DFT results

IGZO (P2/m), pair made of an aluminum substitutional on gallium and hydrogen at an interstitial site, Ga and Zn ordered in rows, charge +1, atom: Zn with 5 O at 1.93 to 2.25 Å, 2.2 Å from the defect by r²SCAN ΔSCF (remark: such values missed their lab check, which had only other elements) => binding-energy shift of the Zn 2p photoemission peak from its position in the defect-free material 0.71 eV, initial-state component of the zinc 2p XPS chemical shift, referenced to the defect-free host 0.69 eV, final-state term of the Zn 2p CLS (referenced to the defect-free bulk) 0.02 eV